Computed values

r²SCANh gives olivine-type Mn2SiS4 (Pnma) a r2SCANh band gap of 2.38 eV and a r²SCANh direct–fundamental gap difference of 0.00 eV.
r²SCANh gives triclinic Cu5O2(AsO4)2 (P-1) a r2SCANh band gap of 2.25 eV and a r²SCANh direct–fundamental gap difference of 0.22 eV.
r²SCANh gives MnPO4 (Pnma) a r2SCANh band gap of 2.36 eV and a r²SCANh direct–fundamental gap difference of 0.02 eV.
r²SCANh gives monoclinic ZrVO4 (zirconium vanadium oxide) (P2/c) a r2SCANh band gap of 2.16 eV and a r²SCANh direct–fundamental gap difference of 0.07 eV.